{"compound": "NiPtGeSi", "space_group": "Pmn21", "system": "(100) surface, 3.6 Å film", "method": "PBEsol", "work function [eV]": 4.9}